Calculated properties

Compound, Case, Method, Remark, Shortest bond length O-Ga [Å], Longest bond length O-Ga [Å], Bond length O-Si (to the adsorbate) [Å]
pristine β-Ga2O3(010), "surface O atom (bonded to 2 Ga, and to Si of the adsorbate; level with the adsorbate-free surface's top heavy atom) beside reacted Si2H6 (split into H5Si2 (on O) and H (on Ga)), coverage 0.73 per nm²", r2SCAN+rVV10, "the surface is metastable, as it has a lower form; other products may be lower", 1.96, 2.00, 1.66